DFT results

Within r2SCAN, of the electrons alone, at long wavelengths, lithium hexafluoroarsenate (LiAsF₆) [Fm-3m, No. 225] is found to have an index of refraction of 1.362 and a double refraction of 0.000.

Within r²SCAN, SrPd₃Ga₂ [P6/mmm, No. 191] is found to have a current spin polarization P (majority minus minority) of 0.0 %.

FePSe [P21/c] was studied in r²SCAN, where its calculated density equals 6.31 g/cc and its E_coh equals 3.91 eV per atom. In the lab, it shows a density of 6.2 g/cm³ (arsenopyrite type, 298 K, X-ray density).

Within r2SCAN+rVV10, Ba₃Br₅F [Amm2, No. 38] is found to have a ΔEf of -2.82 eV per atom.

PrScO3 [Pnma] was studied in HSE06 (remark: 4f levels left out), where its calculated minimum direct band gap equals 6.09 eV. As measured, it has a band gap of 4.74 eV.

Within HSE06, elpasolite Cs2NaBiF6 [Fm-3m] is found to have a calculated E_gap of 6.46 eV.

Within r²SCAN, Sr₂AgZn₃ [Imm2, No. 44] is found to have a calculated density of 5.19 g/cc, an energy relative to competing phases of 12 meV per atom, an E_coh of 2.07 eV per atom and a DOS at the Fermi level of 0.70 per eV per atom.

Within r²SCAN, WBeB [P6₃/mmc, No. 194] is found to have a V/N of 9.2 A^3/atom.

Within r2SCAN+rVV10, from the Fermi surface, Ba2RhH4 [I4/mmm] is found to have a ⟨ħω_p⟩ of 2.66 eV.

RbTl₄Br₅ [P4/mmm, No. 123] was studied in r2SCAN+rVV10, where its largest principal effective mass of holes equals 2.82 m₀, its splitting between the top two valence bands at the VBM equals 0.60 eV, its minimum CB to CB+1 separation ΔE_min around the CBM equals 0.81 eV and its minimum energy spacing between the highest and second-highest valence bands near the band edge equals 0.28 eV.

scheelite-type lead tungstate [I4₁/a, No. 88] was studied in HSE06, of the electrons alone, at long wavelengths, where its double refraction equals 0.051 and its index of refraction equals 2.060. In the lab, it shows a size of the birefringence of 0.08 (stolzite, at 589 nm) and a refractive index of 2.3 (single crystal).

Within r²SCAN, copper monotelluride (CuTe) [Cmcm, No. 63] is found to have an integrated solar absorptance A_sol of an optically flat surface of 58 %, a visible light transmission (VLT) at 200 nm film thickness of 0.0 %, a ratio of the two largest principal plasma energies (smaller/larger) of 0.87, an optical reflectivity at a wavelength of 555 nm of 35 %, a plasmonic quality factor −ε1/ε2 at 555 nm of 0.02 and a polarised reflectance contrast ΔR at 555 nm of 49 points.

Tl₂SnCl₄F₂ [C2/m, No. 12] was studied in r2SCAN+rVV10, where its calculated density equals 5.38 g/cc, its energy relative to competing phases equals 20 meV per atom and its E_coh equals 3.37 eV per atom.

Within r²SCAN, PaTe [R-3m, No. 166] is found to have a largest local moment of 1.58 μ_B, a Js of 0.00 T, an absolute value of the spin polarization at EF of 0.0 % and a FM stabilisation energy against the most favourable competing order of -87 meV per magnetic atom.

Within the Bethe-Salpeter equation (on r2SCAN's bands), HgHSO₄ [P2₁/c, No. 14] is found to have a total oscillator strength density of the lowest-lying bright exciton of 4.12 per nm³, a singlet–triplet energy gap ΔEST of 1010.4 meV, an oscillator strength f of the lowest-energy bright exciton, maximized over light polarization of 12.4 per nm³, a S1 exciton binding energy (BSE) of 1.081 eV, an energy of the first bright exciton relative to the lowest singlet exciton of 0.000 meV and a splitting between the lowest singlet and the first non-dark singlet of 0.000 meV.

NaGa5Ti2O12 [Pbam] was studied in an independent-particle absorption spectrum (r2SCAN, shifted to HSE06's gap), where its optical birefringence at 589 nm equals 0.091, its n(589 nm) equals 2.00 and its calculated absorption onset relative to the band gap equals 0.11 eV.